Computed values

SiC (space group Cmmm, No. 65), under biaxial strain of +1.6% in the (001) plane
functional: PBEsol+D3(BJ)
energy relative to the unstrained cell: 6.216 meV/atom
mean in-plane stress, positive in tension: 4.316 GPa

MnRh2Al3 (space group P4/mmm, No. 123), under biaxial strain of +0.75% in the (001) plane
functional: SevenNet-0 (machine-learned potential)
energy relative to the unstrained cell: 0.614 meV/atom
mean in-plane stress, positive in tension: 1.019 GPa

BaMgIn3 (space group I-4m2), +1% biaxial strain in the (001) plane, other dimensions held
functional: SevenNet-0 (machine-learned potential)
energy relative to the unstrained cell: 1.356 meV/atom
mean in-plane stress, positive in tension: 0.708 GPa

chalcopyrite-type ZnSiP2, under biaxial strain of +1% in the (100) plane
functional: GGA-PBEsol
energy relative to the unstrained cell: 1.513 meV/atom
mean in-plane stress, positive in tension: 1.463 GPa

ordered Ga0.8Al0.2P0.8As0.2 (space group Imm2, No. 44), under biaxial strain of -1.6% in the (010) plane
functional: MACE-MPA-0 (machine-learned potential)
energy relative to the unstrained cell: 5.523 meV/atom
mean in-plane stress, positive in tension: -2.608 GPa

CsRbSn2O3 (space group R-3m, No. 166), under biaxial strain of -2.4% in the (10-10) plane
functional: r2SCAN+D3(BJ)
energy relative to the unstrained cell: 5.753 meV/atom
mean in-plane stress, positive in tension: -1.643 GPa

PdSb2 (space group Pnnm, No. 58), uniaxial strain ∥ [010]: -2.4%
functional: PET-OMAD-S (machine-learned potential)
energy relative to the unstrained cell: 4.955 meV/atom
uniaxial stress, positive in tension: -2.818 GPa

AuCuF6 (space group R-3), +3% shear strain between [0001] and [11-20]
functional: r²SCAN
energy relative to the unstrained cell: 1.143 meV/atom
shear stress: 0.865 GPa

AlN, [0001], [11-20] shear strain component = +1.12%
functional: r²SCAN
energy relative to the unstrained cell: 0.503 meV/atom
shear stress: 1.381 GPa

BaMnGa2Ge (space group P4/mmm, No. 123), under biaxial strain of +1.2% in the (100) plane
functional: MACE-MPA-0 (machine-learned potential)
energy relative to the unstrained cell: 2.883 meV/atom
mean in-plane stress, positive in tension: 1.677 GPa

InAl5As3Sb3 (space group P3m1, No. 156), (11-20) in-plane biaxial strain of -1.5%, no out-of-plane cell relaxation
functional: PET-OMAD-S (machine-learned potential)
energy relative to the unstrained cell: 5.212 meV/atom
mean in-plane stress, positive in tension: -2.140 GPa

ordered In0.8Al0.2As0.6Sb0.4 (space group R3m, No. 160), under biaxial strain of -0.75% in the (0001) plane
functional: MACE-MPA-0 (machine-learned potential)
energy relative to the unstrained cell: 1.009 meV/atom
mean in-plane stress, positive in tension: -0.701 GPa

2H-WS2 (space group P63/mmc), -3% uniaxial strain along [1-100]
functional: r2SCAN+rVV10
energy relative to the unstrained cell: 13.17 meV/atom
uniaxial stress, positive in tension: -7.805 GPa

Zn3Ga2Se6 (space group R3, No. 146), uniaxial strain ∥ [0001]: -1%
functional: GGA-PBEsol
energy relative to the unstrained cell: 0.703 meV/atom
uniaxial stress, positive in tension: -0.965 GPa

ordered ZnS0.5Se0.5 (space group R3m, No. 160), under biaxial strain of -1% in the (0001) plane
functional: GGA-PBEsol
energy relative to the unstrained cell: 2.445 meV/atom
mean in-plane stress, positive in tension: -1.481 GPa

MgPb2I6 (space group C2/m, No. 12), [010] axis strained by +3%, remaining dimensions unchanged
functional: rVV10
energy relative to the unstrained cell: 3.465 meV/atom
uniaxial stress, positive in tension: 0.879 GPa

Al4N3P (space group P-43m, No. 215), under biaxial strain of +2.25% in the (001) plane
functional: MS0
energy relative to the unstrained cell: 8.871 meV/atom
mean in-plane stress, positive in tension: 5.051 GPa

Li2PbGeS4 (space group I-42m, No. 121), uniaxial strain ∥ [001]: +2.4%
functional: PET-OMAD-S (machine-learned potential)
energy relative to the unstrained cell: 0.958 meV/atom
uniaxial stress, positive in tension: 0.624 GPa

CsRb2InBr4 (space group P2/m), +2.4% uniaxial strain along [010]
functional: GGA-PBEsol
energy relative to the unstrained cell: 0.815 meV/atom
uniaxial stress, positive in tension: 0.274 GPa

ordered MgSe0.25Te0.75 (space group I-42m, No. 121), under biaxial strain of -1.6% in the (001) plane
functional: LDA
energy relative to the unstrained cell: 2.006 meV/atom
mean in-plane stress, positive in tension: -0.623 GPa

InGaO3 (space group R3c, No. 161), under biaxial strain of +0.75% in the (0001) plane
functional: GGA-PBEsol
energy relative to the unstrained cell: 1.495 meV/atom
mean in-plane stress, positive in tension: 2.878 GPa

Rh3AsP (space group I212121, No. 24), (100) in-plane biaxial strain of +2.4%, no out-of-plane cell relaxation
functional: PET-OMat-S (machine-learned potential)
energy relative to the unstrained cell: 21.72 meV/atom
mean in-plane stress, positive in tension: 9.130 GPa

SrZnO2 (space group R-3m, No. 166), under biaxial strain of +2% in the (10-10) plane
functional: PBEsol+U
energy relative to the unstrained cell: 5.806 meV/atom
mean in-plane stress, positive in tension: 2.692 GPa

CsInBr2 (space group R-3m), +0.75% biaxial strain in the (0001) plane
functional: GGA-PBEsol
energy relative to the unstrained cell: 0.186 meV/atom
mean in-plane stress, positive in tension: 0.099 GPa

PbTe (space group P63/mmc, No. 194), uniaxial strain ∥ [11-20]: +1.6%
functional: GGA-PBEsol
energy relative to the unstrained cell: 0.893 meV/atom
uniaxial stress, positive in tension: 0.470 GPa

ZnTiF6 (space group Fm-3m), -3% biaxial strain in the (001) plane
functional: MS-PBEl
energy relative to the unstrained cell: 20.66 meV/atom
mean in-plane stress, positive in tension: -7.894 GPa

Al2O3 (space group R3m, No. 160), under biaxial strain of +1.5% in the (0001) plane
functional: r²SCAN
energy relative to the unstrained cell: 6.922 meV/atom
mean in-plane stress, positive in tension: 8.399 GPa

α-PbO2 (space group Pbcn), +1% uniaxial strain along [100], other dimensions held
functional: SCAN
energy relative to the unstrained cell: 1.221 meV/atom
uniaxial stress, positive in tension: 2.192 GPa

CaBi2SnO6 (space group R3, No. 146), uniaxial strain ∥ [11-20]: -0.5%
functional: r²SCAN
energy relative to the unstrained cell: 0.041 meV/atom
uniaxial stress, positive in tension: -0.176 GPa

MgSiO3 post-perovskite, [010], [100] shear strain component = +1.12%
functional: rigid-ion Morse (force field)
energy relative to the unstrained cell: 0.119 meV/atom
shear stress: 0.395 GPa

KB3S5 (space group P1, No. 1), uniaxial strain ∥ [010]: -2.4%
functional: GGA-PBEsol
energy relative to the unstrained cell: 4.927 meV/atom
uniaxial stress, positive in tension: -3.269 GPa

PbSnTe2 (space group R3m, No. 160), uniaxial strain ∥ [1-100]: -2.4%
functional: GGA-PBEsol
energy relative to the unstrained cell: 2.070 meV/atom
uniaxial stress, positive in tension: -0.822 GPa